Computed values

Calculations on a Hf dopant on an In site in tetragonal cadmium indium oxide (I41/amd) (1 out of 8) with DFT-PBEsol yield a calculated widest gap in the density of states around E_F of 1.028 eV and a calculated HOMO-LUMO gap of 0.000 eV.